Calculated properties

compound, case, method, result
[La(C6H4O2)(H2O)7]⁺ cation in water, "capped square antiprismatic, singlet, ligand bound by 2 phenolic O; ligand, in any protonation state: catecholate", ωB97M-V/SMD//B3LYP-D4 with no outer waters, net atomic charge of lanthanum from intrinsic atomic orbitals 1.67 e; intrinsic atomic orbital charge on the catecholate ligand -1.37 e; mean IAO partial charge on the H₂O ligands 0.10 e; charge of the most positive hydrogen atom in the intrinsic atomic orbital basis 0.425 e
[La(C3H2O4)(H2O)8]⁺ cation in water, "capped square antiprismatic, singlet, ligand bound by 1 carboxyl O; ligand, in any protonation state: malonate", ωB97M-V/SMD//B3LYP-D4 with no outer waters, net atomic charge of lanthanum from intrinsic atomic orbitals 1.70 e; intrinsic atomic orbital charge on the malonate ligand -1.52 e; mean IAO partial charge on the H₂O ligands 0.10 e; charge of the most positive hydrogen atom in the intrinsic atomic orbital basis 0.425 e